Calculated properties

ωB97M-V/SMD//B3LYP-D4 run on the first transition state in the aqueous cleavage of the Ga-Sb bond of GaCl2(H2O)-SbH2 (a cluster model of GaSb) by H3PO4, 3 further explicit waters, etchant at 1 mol/L, a path on which the metal first binds the new group; at this point: Ga-O forms, Ga-O breaks and 2 H transfers finished: Wiberg bond index of the Ga–Sb bond to the leaving group = 1, IAO partial charge of the central Ga = 0.61 e, partial charge on the leaving antimony from intrinsic atomic orbital analysis = 0.22 e, bond order (Wiberg) of the nascent Ga–O bond = 0.16